Calculated properties

(0001)-oriented wurtzite-type Al0.67Sc0.33N between B-terminated ZrB2(0001) electrodes at zero bias, 8 cation planes thick, ordered alloy with zigzag chains of the rarer cation, AlB2-type ZrB2 strained to fit the film, abrupt single-domain model, at the interface that the polarization points away from / r2SCAN+rVV10 (remark: not checked against measurements) / interfacial N–B contact density (N in the film, B in the electrode): 10.9 per nm² / shortest N(film)–B(electrode) distance: 1.56 Å / average N(film)–B(electrode) contact distance: 1.58 Å / interfacial Sc–B contact density (Sc in the film, B in the electrode): 21.7 per nm² / shortest Sc(film)–B(electrode) distance: 2.61 Å / average Sc(film)–B(electrode) contact distance: 2.75 Å